corundum (Al$_{2}$O$_{3}$), zirconium substituting for aluminum, charge 0, spin 1/2, about C1 symmetry, nucleus: Al with 6 O at 1.84 to 2.01 Å, 3.5 Å from the atom with the most spin by hybrid DFT (HSE06) (remark: the isotropic part lacks core polarization) → isotropic ²⁷Al hyperfine coupling a 24.9 MHz, axial ²⁷Al hyperfine coupling b (A∥ = a + 2b) 1.41 MHz